With r2SCAN, with independent particles, we obtain for Ba2ZnTeO6 (Fm-3m) (gap: own, wavelength: 532, pitch: 239, height: 266) an index of refraction of the film at 532 nm of 2.24 and a k (film, λ = 532 nm) of 0.13.
Calculations on UCa3N4 (I4/mmm, No. 139) (gap: own, wavelength: 532, pitch: 239, height: 266) with r2SCAN with the gap of HSE06, with independent particles yield an index of refraction of the film at 532 nm of 2.73 and a k (film, λ = 532 nm) of 0.00.